Relaxed structures from a DFT study of randomly placed Pt atoms on Cu sites in Cu (Fm-3m); 2.9 per 100 lattice sites

They can include metastable forms, forms that only their symmetry keeps from distorting, and reference structures, such as a clean host or a free molecule. Many lattices were held, and may come from another functional. Learned potentials proposed many of the starting structures, and made any amorphous part.

A periodic cell (202 Cu and 6 Pt atoms), relaxed in PBEsol with the lattice free:
208
Lattice="3.5642 -8.9478 8.9557 3.5625 -7.1585 -10.7464 12.4882 5.3761 0.0019" pbc="T T T"
Cu 5.309 -7.12 -8.912
Cu 10.712 -5.351 -8.932
Cu 7.138 -5.299 -8.899
Cu 8.93 -3.546 -8.934
Cu 12.467 -3.534 -8.94
Cu 16.07 -3.547 -8.935
Cu 14.273 -1.769 -8.942
Cu 3.558 -7.153 -7.152
Cu 5.35 -5.35 -7.152
Cu 7.144 -3.556 -7.153
Cu 10.7 -3.564 -7.153
Cu 12.478 -1.777 -7.163
Cu 14.259 0.012 -7.165
Cu 5.315 -8.959 -7.105
Cu 8.952 -8.961 -7.11
Cu 10.704 -7.161 -7.138
Cu 7.139 -7.127 -7.115
Cu 8.932 -5.351 -7.143
Cu 12.454 -5.369 -7.118
Cu 16.069 -5.384 -7.109
Cu 14.267 -3.555 -7.126
Cu 8.915 -10.746 -5.36
Cu 7.134 -8.959 -5.359
Cu 10.704 -8.952 -5.354
Cu 5.355 -7.163 -5.366
Cu 8.921 -7.159 -5.357
Cu 16.045 -7.166 -5.351
Cu 3.589 -5.376 -5.41
Cu 7.142 -5.362 -5.372
Cu 10.696 -5.371 -5.356
Cu 14.26 -5.372 -5.352
Cu 5.368 -3.576 -5.394
Cu 8.923 -3.576 -5.372
Cu 12.472 -3.584 -5.364
Cu 7.152 -1.781 -5.389
Cu 10.692 -1.789 -5.379
Cu 14.258 -1.814 -5.393
Cu 12.442 0.008 -5.409
Cu 5.344 -10.757 -5.345
Cu 12.48 -7.165 -5.349
Cu 16.048 -3.583 -5.349
Cu 8.909 -12.512 -3.581
Cu 7.13 -10.741 -3.575
Cu 10.693 -10.731 -3.576
Cu 14.272 -10.718 -3.577
Cu 5.354 -8.957 -3.577
Cu 8.914 -8.951 -3.578
Cu 12.481 -8.949 -3.569
Cu 16.052 -8.94 -3.572
Cu 3.593 -7.191 -3.58
Cu 7.137 -7.168 -3.585
Cu 10.698 -7.162 -3.571
Cu 14.264 -7.159 -3.571
Cu 17.827 -7.154 -3.568
Cu 5.37 -5.384 -3.596
Cu 8.915 -5.377 -3.58
Cu 12.479 -5.371 -3.574
Cu 16.046 -5.368 -3.57
Cu 3.598 -3.603 -3.65
Cu 7.15 -3.586 -3.596
Cu 10.689 -3.591 -3.58
Cu 14.261 -3.586 -3.575
Cu 5.392 -1.796 -3.641
Cu 8.923 -1.797 -3.594
Cu 12.443 -1.826 -3.583
Cu 7.153 -0.012 -3.627
Cu 10.694 -0.003 -3.591
Pt 14.252 -0.008 -3.593
Cu 12.436 1.82 -3.597
Pt 3.568 -1.83 -1.853
Cu 7.121 -16.083 -1.783
Cu 8.871 -14.252 -1.782
Cu 7.117 -12.509 -1.784
Cu 10.693 -12.503 -1.78
Cu 14.276 -12.47 -1.763
Cu 5.343 -10.735 -1.789
Cu 8.912 -10.733 -1.785
Cu 12.478 -10.721 -1.782
Cu 16.06 -10.706 -1.782
Cu 7.135 -8.951 -1.789
Cu 10.694 -8.946 -1.787
Cu 14.265 -8.939 -1.785
Cu 17.836 -8.928 -1.779
Cu 5.362 -7.169 -1.792
Cu 8.915 -7.166 -1.791
Cu 12.479 -7.155 -1.79
Cu 16.049 -7.152 -1.784
Cu 3.594 -5.388 -1.779
Cu 7.142 -5.386 -1.795
Cu 10.692 -5.373 -1.79
Cu 14.264 -5.367 -1.787
Cu 1.732 -3.595 -1.777
Cu 5.394 -3.623 -1.807
Cu 8.91 -3.591 -1.795
Cu 12.473 -3.593 -1.788
Cu 16.053 -3.58 -1.789
Cu 7.149 -1.799 -1.805
Cu 10.685 -1.812 -1.791
Cu 14.259 -1.822 -1.768
Cu 5.371 0.004 -1.839
Cu 8.945 -0.027 -1.803
Cu 12.436 -0.016 -1.773
Cu 10.696 1.801 -1.796
Cu 12.47 3.602 -1.801
Cu 7.117 -14.297 0.017
Cu 8.904 -12.502 0.014
Cu 7.126 -10.726 0.002
Cu 10.698 -10.728 0.007
Cu 14.266 -10.711 0.007
Cu 5.347 -8.945 -0.004
Cu 8.918 -8.947 0.003
Cu 12.477 -8.936 -0.002
Cu 16.052 -8.933 0.004
Cu 3.567 -7.166 -0.003
Cu 7.141 -7.166 0.001
Cu 10.697 -7.156 -0.004
Cu 14.261 -7.15 -0.006
Cu 17.829 -7.14 0.007
Cu 5.364 -5.391 0
Cu 8.919 -5.375 -0.003
Cu 12.476 -5.366 -0.003
Cu 16.049 -5.358 -0.004
Cu 3.565 -3.652 0.003
Cu 7.145 -3.597 -0.002
Cu 10.689 -3.585 -0.001
Cu 14.265 -3.581 -0.002
Cu 1.731 -1.803 0.002
Cu 5.404 -1.819 0.002
Cu 8.904 -1.809 0
Cu 12.473 -1.81 0
Cu 7.142 -0.019 0.02
Cu 10.687 -0.038 -0.015
Cu 14.258 -0.023 -0.001
Pt 3.568 0.096 0.007
Cu 8.923 1.804 0.006
Cu 12.489 1.784 -0.018
Cu 5.375 1.862 0.038
Cu 10.716 3.623 -0.011
Cu 7.125 -12.514 1.79
Cu 5.341 -10.725 1.782
Cu 8.915 -10.726 1.791
Cu 12.487 -10.721 1.791
Cu 7.13 -8.94 1.785
Cu 10.705 -8.938 1.787
Cu 14.259 -8.933 1.779
Cu 5.348 -7.159 1.785
Cu 8.923 -7.155 1.787
Cu 12.48 -7.146 1.781
Cu 16.039 -7.141 1.774
Cu 3.56 -5.39 1.794
Cu 7.143 -5.378 1.788
Cu 10.7 -5.362 1.786
Cu 14.261 -5.355 1.776
Cu 1.746 -3.633 1.807
Cu 5.384 -3.63 1.806
Cu 8.914 -3.582 1.79
Cu 12.479 -3.572 1.784
Cu 16.048 -3.567 1.781
Cu 7.139 -1.804 1.804
Cu 10.688 -1.8 1.793
Cu 14.268 -1.795 1.787
Cu 5.4 0.028 1.839
Cu 8.886 -0.034 1.807
Cu 12.5 -0.046 1.798
Pt 10.704 1.786 1.812
Pt 3.567 -1.838 1.858
Cu 17.814 -7.126 3.54
Cu 7.129 -10.727 3.561
Cu 5.338 -8.939 3.562
Cu 8.923 -8.937 3.559
Cu 12.495 -8.937 3.567
Cu 3.562 -7.159 3.576
Cu 7.131 -7.15 3.564
Cu 10.711 -7.145 3.567
Cu 14.26 -7.14 3.559
Cu 5.35 -5.381 3.583
Cu 8.923 -5.357 3.567
Cu 12.488 -5.347 3.564
Cu 16.034 -5.347 3.559
Cu 3.561 -3.641 3.639
Cu 7.143 -3.587 3.589
Cu 10.7 -3.566 3.574
Cu 14.264 -3.563 3.57
Cu 8.911 -1.799 3.597
Cu 12.481 -1.794 3.587
Cu 10.694 -0.036 3.624
Cu 14.265 -0.021 3.601
Cu 5.302 -10.733 5.321
Cu 7.125 -8.915 5.318
Cu 8.9 -7.134 5.321
Cu 12.525 -7.139 5.333
Cu 10.711 -5.319 5.335
Cu 5.343 -7.144 5.358
Cu 3.564 -5.384 5.39
Cu 7.13 -5.35 5.355
Cu 14.27 -5.34 5.359
Cu 8.92 -3.568 5.374
Cu 12.492 -3.557 5.369
Cu 16.042 -3.555 5.358
Cu 10.7 -1.793 5.387
Cu 14.265 -1.782 5.377
Cu 5.303 -8.912 7.13
Cu 7.132 -7.092 7.118
Pt 10.717 -7.132 7.147
Cu 3.557 -7.142 7.165
Cu 8.899 -5.315 7.157
Cu 12.525 -5.31 7.16
Cu 14.28 -3.549 7.165

A periodic cell (202 Cu and 6 Pt atoms), relaxed in PBEsol with the lattice free:
208
Lattice="3.5581 -7.1585 -10.7379 -10.7234 3.5674 -7.1672 7.1528 10.7415 -3.5696" pbc="T T T"
Cu -0.015 7.148 -21.466
Cu -3.582 1.778 -19.677
Cu -1.813 3.575 -19.672
Cu -0.027 5.369 -19.671
Cu -5.386 -1.796 -17.892
Cu -3.594 -0.012 -17.884
Cu -1.818 1.779 -17.879
Cu -3.593 3.568 -17.895
Cu -0.03 3.576 -17.878
Cu -1.811 5.362 -17.895
Cu 1.764 5.364 -17.878
Cu -0.026 7.151 -17.892
Cu -5.395 -3.59 -16.1
Cu -7.172 -1.804 -16.114
Cu -3.604 -1.796 -16.093
Cu -5.385 -0.011 -16.109
Cu -1.815 -0.01 -16.089
Cu 1.784 -0.006 -16.09
Cu -3.597 1.779 -16.108
Cu -0.019 1.781 -16.1
Cu 3.578 1.782 -16.093
Cu -1.811 3.57 -16.111
Cu 1.778 3.572 -16.105
Cu 5.359 3.574 -16.097
Cu -3.598 5.357 -16.12
Cu -0.024 5.356 -16.115
Cu 3.575 5.363 -16.111
Cu -1.815 7.147 -16.118
Cu 1.771 7.144 -16.119
Cu -0.032 8.94 -16.127
Cu 1.785 5.332 -14.357
Cu -0.042 7.142 -14.363
Cu 3.607 7.149 -14.356
Cu 1.751 8.944 -14.37
Cu -1.792 -5.377 -14.309
Cu -3.593 -3.589 -14.314
Cu -0.009 -3.577 -14.296
Cu -5.389 -1.804 -14.328
Cu -1.798 -1.788 -14.313
Cu 1.784 -1.781 -14.303
Cu -7.174 -0.014 -14.339
Cu -3.596 -0.003 -14.326
Cu 0 0.006 -14.321
Cu 3.573 -0.001 -14.307
Cu -5.386 1.782 -14.341
Cu -1.801 1.788 -14.332
Cu 1.788 1.788 -14.325
Cu 5.362 1.784 -14.309
Cu -3.6 3.57 -14.34
Cu -0.01 3.565 -14.335
Cu 3.58 3.569 -14.323
Cu 7.139 3.579 -14.306
Cu -1.813 5.35 -14.34
Cu 5.366 5.363 -14.32
Cu -3.596 7.143 -14.337
Cu -1.813 8.944 -14.34
Cu -3.581 -1.82 -12.574
Cu -5.406 -0.004 -12.578
Cu -1.758 0.01 -12.569
Cu -7.167 1.781 -12.555
Cu -3.592 1.818 -12.574
Cu -1.798 3.572 -12.555
Cu -3.598 5.346 -12.554
Cu -0.028 5.324 -12.552
Cu -1.813 7.117 -12.575
Cu -3.622 8.943 -12.573
Cu -0.02 8.966 -12.578
Cu -1.808 10.773 -12.576
Cu -0.01 -5.378 -12.521
Cu -1.785 -3.589 -12.542
Cu 1.778 -3.577 -12.513
Cu 0.004 -1.786 -12.533
Cu 3.566 -1.781 -12.514
Cu 1.782 0.008 -12.528
Cu 5.357 0 -12.519
Cu 0.007 1.798 -12.544
Cu 3.572 1.787 -12.531
Cu 7.136 1.791 -12.516
Cu -5.387 3.575 -12.55
Cu 1.793 3.569 -12.541
Cu 5.361 3.573 -12.527
Cu 8.919 3.583 -12.516
Cu 3.607 5.336 -12.533
Cu 7.14 5.367 -12.525
Cu -5.378 7.143 -12.542
Pt 1.791 7.148 -12.541
Cu 5.372 7.148 -12.527
Cu -1.754 -1.816 -10.758
Cu -7.174 0.001 -10.778
Pt -3.571 0.004 -10.764
Cu -8.947 1.786 -10.762
Cu -5.404 1.811 -10.76
Cu -1.758 1.828 -10.753
Cu -7.164 3.574 -10.752
Cu -3.594 3.577 -10.762
Cu -1.802 5.318 -10.774
Cu -5.387 5.353 -10.752
Cu -3.63 7.116 -10.763
Pt -1.813 8.979 -10.772
Cu 1.774 -5.375 -10.736
Cu -0.004 -3.588 -10.744
Cu 3.558 -3.578 -10.733
Cu 1.775 -1.787 -10.741
Cu 5.349 -1.79 -10.729
Cu 0.004 0.009 -10.747
Cu 3.566 0.002 -10.742
Cu 1.788 1.792 -10.744
Cu 5.353 1.787 -10.74
Cu 0.011 3.573 -10.749
Cu 3.581 3.569 -10.742
Cu 7.135 3.581 -10.735
Cu 1.801 5.332 -10.722
Cu 5.364 5.366 -10.732
Cu 8.914 5.372 -10.738
Cu 0.005 7.119 -10.732
Cu 3.604 7.155 -10.709
Cu 7.144 7.158 -10.735
Cu -5.368 8.938 -10.736
Cu 1.789 8.964 -10.704
Cu -0.01 10.746 -10.727
Cu -3.62 10.769 -10.735
Cu -1.803 12.526 -10.726
Cu 1.773 -3.585 -8.957
Cu 0.001 -1.797 -8.958
Cu 3.555 -1.79 -8.958
Cu -5.395 -0.025 -8.965
Cu 1.781 0.001 -8.961
Cu 5.345 -0.001 -8.956
Cu -7.189 1.793 -8.98
Cu -3.547 1.831 -8.96
Cu 0.007 1.8 -8.955
Cu 3.575 1.786 -8.959
Cu -5.387 3.6 -8.973
Cu -1.778 3.592 -8.953
Cu 1.805 3.572 -8.952
Cu 5.353 3.579 -8.953
Cu -3.537 -1.798 -8.936
Cu -1.752 0.001 -8.939
Cu -8.946 3.568 -8.945
Cu -3.622 5.324 -8.944
Cu 0.044 5.328 -8.938
Cu -7.156 5.365 -8.939
Cu 3.58 5.365 -8.944
Cu 7.136 5.372 -8.947
Cu -5.375 7.14 -8.936
Pt -1.796 7.098 -8.893
Cu 1.802 7.152 -8.935
Cu 5.362 7.16 -8.942
Cu 3.58 8.94 -8.931
Cu -3.627 8.955 -8.91
Cu 0.031 8.959 -8.902
Cu 1.801 10.714 -8.899
Cu -1.804 10.763 -8.901
Cu -0.026 12.53 -8.9
Cu -1.776 -1.803 -7.157
Cu 1.777 -1.797 -7.172
Cu -3.545 -0.026 -7.158
Cu 0.003 -0.023 -7.186
Cu 3.567 -0.004 -7.174
Cu -1.802 1.801 -7.177
Cu 1.819 1.79 -7.187
Cu 5.345 1.789 -7.168
Cu 0.018 3.598 -7.17
Cu 3.583 3.581 -7.163
Cu 5.352 5.372 -7.165
Cu 3.579 7.157 -7.151
Cu 7.133 7.171 -7.166
Pt -5.361 1.793 -7.149
Cu -7.19 3.597 -7.146
Cu -3.553 3.608 -7.14
Cu -1.777 5.328 -7.094
Cu -5.382 5.359 -7.137
Cu 1.812 5.367 -7.148
Cu -3.616 7.138 -7.105
Cu 0.044 7.143 -7.108
Cu 1.803 8.941 -7.136
Cu 5.359 8.946 -7.145
Cu -1.787 8.961 -7.107
Cu 0.009 10.737 -7.133
Cu 3.584 10.73 -7.131
Cu 1.768 -3.577 -5.382
Cu -0.003 -1.795 -5.373
Cu -1.806 -0.033 -5.363
Cu 1.81 -0.026 -5.379
Pt 0.01 1.79 -5.355
Cu 3.57 1.792 -5.374
Cu 1.83 3.609 -5.357
Cu 3.59 5.374 -5.359
Cu 5.352 7.167 -5.365
Cu 3.582 8.946 -5.353
Cu 7.14 8.958 -5.358
Cu -3.544 1.787 -5.328
Cu -5.361 3.603 -5.325
Cu -1.799 3.601 -5.333
Cu -3.576 5.37 -5.34
Cu 0.026 5.367 -5.34
Cu 1.811 7.152 -5.347
Cu 5.365 10.734 -5.343
Cu 3.586 3.585 -3.565
Cu 1.808 5.375 -3.557
Cu 3.588 7.16 -3.563
Cu 5.355 8.958 -3.562
Cu -0.002 -0.027 -3.547
Cu -1.803 1.784 -3.532
Cu 1.82 1.795 -3.539
Cu 0.015 3.607 -3.529
Cu 0.004 1.788 -1.771
Cu 1.795 3.587 -1.767

A periodic cell (202 Cu and 6 Pt atoms), relaxed in PBEsol with the lattice free:
208
Lattice="-0.0048 7.0974 10.6471 -0.0006 -10.6422 7.0953 14.515 -0.0025 -0.0047" pbc="T T T"
Pt 3.687 -1.773 1.731
Cu 10.85 -1.775 1.746
Cu 14.505 -1.778 1.72
Cu 1.8 0.042 1.747
Cu 12.68 0.027 1.742
Cu 7.265 -1.772 1.767
Cu 5.496 0.033 1.77
Cu 9.061 0.003 1.771
Cu 5.468 -5.324 3.548
Cu 9.055 -5.326 3.548
Cu 7.269 -3.55 3.55
Cu 10.838 -3.568 3.55
Cu 9.06 -1.772 3.55
Cu 12.676 1.777 3.549
Cu 1.831 -5.322 3.554
Cu 12.675 -5.3 3.579
Cu 3.664 -3.586 3.574
Cu 14.505 -3.609 3.559
Pt 1.779 -1.773 3.598
Cu 5.487 -1.774 3.575
Pt 12.685 -1.776 3.553
Cu 3.658 0.04 3.577
Cu 7.272 0.005 3.557
Cu 10.846 0.026 3.552
Cu 14.499 0.063 3.555
Cu 1.816 1.781 3.556
Cu 5.463 1.775 3.554
Cu 9.067 1.782 3.553
Cu 5.466 -7.091 5.321
Cu 9.062 -7.102 5.322
Cu 12.676 -7.094 5.327
Cu 3.651 -5.324 5.341
Cu 7.264 -5.326 5.327
Cu 10.859 -5.329 5.335
Cu 5.467 -3.552 5.334
Cu 9.058 -3.553 5.33
Cu 7.266 -1.775 5.33
Cu 5.463 0.004 5.335
Cu 9.063 0.004 5.332
Cu 3.642 1.778 5.339
Cu 7.264 1.777 5.325
Cu 10.869 1.781 5.33
Cu 14.5 1.784 5.343
Cu 5.458 3.544 5.329
Cu 12.679 3.544 5.327
Cu 1.822 -7.058 5.362
Cu 14.505 -5.328 5.35
Cu 1.82 -3.588 5.375
Cu 12.674 -3.578 5.366
Cu 3.665 -1.772 5.358
Cu 10.845 -1.775 5.355
Cu 14.491 -1.775 5.399
Cu 1.813 0.043 5.372
Cu 12.678 0.031 5.362
Cu 1.815 3.52 5.36
Cu 1.817 -8.865 7.081
Cu 5.468 -8.858 7.09
Cu 9.068 -8.866 7.09
Cu 12.677 -8.864 7.087
Cu 3.65 -7.099 7.099
Cu 7.266 -7.094 7.096
Cu 10.867 -7.098 7.094
Cu 14.499 -7.101 7.093
Cu 1.821 -5.329 7.119
Cu 5.46 -5.327 7.1
Cu 9.062 -5.326 7.104
Cu 12.677 -5.335 7.101
Cu 7.262 -3.554 7.102
Cu 10.862 -3.557 7.106
Cu 14.503 -3.559 7.113
Cu 3.648 -3.55 7.104
Cu 1.821 -1.769 7.101
Cu 5.459 -1.775 7.099
Cu 9.059 -1.777 7.101
Cu 12.673 -1.774 7.115
Cu 3.644 0.004 7.104
Cu 7.259 0.002 7.099
Cu 10.867 0.006 7.108
Cu 14.503 0.012 7.116
Cu 1.816 1.78 7.113
Cu 5.455 1.775 7.095
Cu 9.064 1.778 7.093
Cu 12.682 1.784 7.107
Cu 3.639 3.549 7.107
Cu 7.264 3.548 7.091
Cu 10.871 3.554 7.095
Cu 14.502 3.552 7.105
Cu 1.818 -7.138 8.835
Cu 3.668 -5.33 8.849
Cu 14.48 -5.341 8.845
Cu 1.821 -3.521 8.844
Cu 3.646 -8.872 8.861
Cu 7.273 -8.86 8.87
Cu 10.866 -8.864 8.865
Cu 14.5 -8.865 8.852
Cu 5.462 -7.103 8.87
Cu 9.067 -7.092 8.871
Cu 12.676 -7.105 8.865
Cu 7.255 -5.326 8.876
Cu 10.873 -5.331 8.871
Cu 9.06 -3.558 8.873
Cu 12.678 -3.56 8.859
Cu 5.457 -3.549 8.869
Cu 3.643 -1.767 8.863
Cu 7.258 -1.777 8.867
Cu 10.861 -1.781 8.863
Cu 14.508 -1.774 8.854
Cu 1.821 -0.001 8.863
Cu 5.455 0.002 8.864
Cu 9.059 0.001 8.864
Cu 12.682 0.003 8.862
Cu 3.642 1.771 8.859
Cu 7.26 1.773 8.86
Cu 10.865 1.781 8.859
Cu 14.509 1.782 8.86
Cu 5.461 3.54 8.855
Cu 9.065 3.549 8.859
Cu 1.815 3.552 8.86
Cu 12.68 3.555 8.863
Cu 3.643 5.318 8.866
Cu 7.273 5.323 8.851
Cu 10.867 5.324 8.867
Cu 14.499 5.317 8.866
Cu 3.664 -7.131 10.643
Cu 7.259 -7.094 10.647
Cu 10.876 -7.096 10.644
Cu 14.479 -7.132 10.641
Pt 1.816 -5.339 10.636
Cu 5.45 -5.328 10.647
Cu 9.064 -5.326 10.645
Cu 12.687 -5.33 10.64
Cu 7.253 -3.554 10.643
Cu 10.872 -3.561 10.636
Cu 3.663 -3.528 10.636
Cu 14.484 -3.539 10.622
Cu 1.823 -1.771 10.629
Cu 5.454 -1.769 10.637
Cu 9.056 -1.785 10.636
Cu 12.682 -1.803 10.6
Cu 0.014 0.001 10.603
Cu 3.638 0.005 10.63
Cu 7.263 -0.003 10.636
Cu 10.843 -0.004 10.606
Cu 1.822 1.777 10.618
Cu 5.459 1.764 10.628
Cu 9.057 1.775 10.63
Cu 12.68 1.8 10.598
Cu 3.649 3.518 10.599
Cu 7.266 3.543 10.626
Cu 14.503 3.546 10.617
Cu 10.861 3.553 10.628
Cu 1.793 5.321 10.611
Cu 5.498 5.327 10.594
Cu 9.057 5.326 10.635
Cu 12.679 5.318 10.634
Cu 9.067 -7.088 12.417
Cu 3.662 -5.331 12.442
Cu 7.255 -5.319 12.418
Cu 10.879 -5.319 12.412
Cu 14.479 -5.33 12.436
Cu 1.819 -3.55 12.417
Cu 9.061 -3.552 12.412
Cu 12.681 -3.553 12.412
Cu 5.455 -3.545 12.416
Cu 3.661 -1.76 12.392
Cu 7.256 -1.772 12.41
Cu 10.848 -1.804 12.409
Cu 14.507 -1.798 12.381
Cu 1.821 0.035 12.382
Cu 5.457 0.008 12.408
Cu 9.061 -0.006 12.41
Pt 12.678 0.005 12.406
Cu 0.016 1.794 12.4
Cu 3.643 1.778 12.405
Cu 7.266 1.767 12.409
Cu 10.833 1.796 12.408
Cu 1.804 3.514 12.39
Cu 5.49 3.516 12.409
Cu 12.679 3.521 12.382
Cu 9.049 3.552 12.409
Cu 1.814 -5.323 14.201
Cu 5.457 -5.321 14.195
Cu 9.07 -5.317 14.183
Cu 12.679 -5.32 14.194
Cu 3.662 -3.566 14.196
Cu 10.872 -3.551 14.189
Cu 14.482 -3.572 14.196
Cu 7.258 -3.541 14.182
Pt 1.818 -1.757 14.2
Cu 5.453 -1.763 14.183
Cu 9.059 -1.778 14.187
Cu 12.683 -1.797 14.213
Cu 3.665 0.04 14.193
Cu 7.259 -0.002 14.187
Cu 10.843 -0.001 14.214
Cu 14.504 0.043 14.224
Cu 1.811 -3.571 15.985
Cu 12.674 -3.553 15.969
Cu 5.465 -3.537 15.953
Cu 9.065 -3.542 15.956
Cu 3.667 -1.758 15.983
Cu 7.258 -1.769 15.959
Cu 10.868 -1.775 15.965
Cu 14.478 -1.769 15.988
Cu 3.648 -3.51 17.703
Cu 7.27 -3.535 17.73
Cu 10.863 -3.544 17.735
Cu 14.494 -3.543 17.727
